r2SCAN+rVV10 predicts that a film of Bi2TeO6(010) [Cmce] on ZnS(100) [F-43m] has a work of interfacial separation of 1.64 J/m², a shortest distance across the interface of 2.00 Å and an interface dipole (ID) of -1.64 eV. r2SCAN+rVV10 predicts that a film of Sr3SiO5(101) [P4/ncc] on CdSe(10-10) [P6_3mc] has a work of interfacial separation of 0.879 J/m², a shortest distance across the interface of 2.12 Å and an interface dipole (ID) of -1.77 eV. r2SCAN+rVV10 predicts that a film of GaSe(0001) [P6_3/mmc] on ZnO(0001)A [P6_3mc] has a work of interfacial separation of 0.562 J/m², a shortest distance across the interface of 1.95 Å and an interface dipole (ID) of 0.0542 eV. r2SCAN+rVV10 gives a film of Ho(10-10) [P6_3/mmc] on PdGe(101) [Pnma], coincidence cell 3 a work of interfacial separation of 3.38 J/m², a shortest distance across the interface of 2.86 Å and a work function difference (film minus the substrate) of -1.22 eV. r2SCAN+rVV10 predicts that a film of RuB2(001) [Pmmn] on CaZn2As2(10-11) [P-3m1], coincidence cell 3 (remark: this method failed a lab check: work of separation) has a work of interfacial separation of 1.89 J/m². r2SCAN+rVV10 gives a film of YSi2(10-10) [P6/mmm] on Si3Ge(210) [P-4m2] [diamond structure (310)], coincidence cell 4 (remark: this method failed a lab check: work of separation) a work of interfacial separation of 1.93 J/m². r2SCAN+rVV10 predicts that a film of InSe(0001) [P6_3/mmc] on AlP(111)A [F-43m] has a work of interfacial separation of 0.421 J/m², a shortest distance across the interface of 2.78 Å and an interface dipole (ID) of -0.513 eV. r2SCAN+rVV10 gives a film of ZnGeAs2(101) [I-42d] on MoS2(0001) [P6_3/mmc] a work of interfacial separation of 0.219 J/m², a shortest distance across the interface of 2.88 Å and an interface dipole (ID) of -0.0673 eV. r2SCAN+rVV10 gives a film of ScAlO3(100) [Pnma] on InP(110) [F-43m] a work of interfacial separation of 0.611 J/m², a shortest distance across the interface of 1.69 Å and an interface dipole (ID) of -0.883 eV. r2SCAN+rVV10 gives I-42d CdGeAs2(100) on Pnma CsPbBr3(010) a work of interfacial separation of 0.428 J/m², a shortest distance across the interface of 2.40 Å and an interface dipole (ID) of -0.891 eV. r2SCAN+rVV10 predicts that a film of ZnSe(100) [F-43m] on HfO2(001) [P4_2/nmc] has a work of interfacial separation of 0.439 J/m², a shortest distance across the interface of 2.04 Å and an interface dipole (ID) of 0.444 eV. r2SCAN+rVV10 gives a film of AlP(110) [F-43m] on Y2O3(110) [Ia-3] a work of interfacial separation of 2.09 J/m², a shortest distance across the interface of 1.79 Å and an interface dipole (ID) of 3.26 eV. r2SCAN+rVV10 predicts that a film of Ta2B(101) [I4/mcm] on CuGaSe2(110) [I-42d] (remark: this method failed a lab check: work of separation) has a work of interfacial separation of 2.76 J/m². r2SCAN+rVV10 predicts that TiAl(101) on YOF(0001) (rhombohedral oxyfluoride structure) (remark: this method failed a lab check: a work of adhesion's change between two substrates) has a work of separation (WoS) of 0.540 J/m², an effective work of adhesion min(W_sep, 2γ_metal) of 0.544 J/m² and a contact angle θ of 137 degrees. r2SCAN+rVV10 predicts that Pnma CuSbS2(001) on Pm-3m BaSnO3(100) has a work of interfacial separation of 0.874 J/m², a shortest distance across the interface of 2.11 Å and an interface dipole (ID) of 0.221 eV. r2SCAN+rVV10 gives Pbam PbZrO3(100) on Fm-3m Rb2O(110) a work of interfacial separation of 1.41 J/m², a shortest distance across the interface of 1.91 Å and an interface dipole (ID) of 1.05 eV.